HSE06 on r2SCAN geometries gives an O atom (bonded to 2 Ga and 1 Zn; 3.34 Å from the defect) at an O vacancy (charge +2; the missing O was bonded to 1 In, 2 Ga and 1 Zn; nearest metals In at 2.4 Å, Ga at 2.5 Å, Zn at 2.5 Å, Ga at 2.7 Å and Ga at 3.3 Å) in a-InGaZnO4 at a low density of 5.53 g/cm³ (remark: such values missed their lab check; a learned potential made the glass) a quadrupole coupling C_Q of ¹⁷O of 5.61 MHz.